[LDA] IrCo₃Ni₂ (P3m1), (112̄0) slab, 6.4 Å thin film: work function φ = 4.60 eV
[OFR2] HfTiNi₂Cu₂In₂ (P4̄m2): density of electronic states g(E) within roughly 0.4 eV on either side of the Fermi level = 0.484 states/eV per atom